Within r2SCAN, the Ag-doped Σ3(110) twist grain boundary in bcc molybdenum (substituting on the most open Mo site, one solute atom per 0.84 nm²) (remark: this method missed its lab check) is found to have a solute binding energy relative to a substitutional site in bulk Mo, negative if bound of -0.18 eV.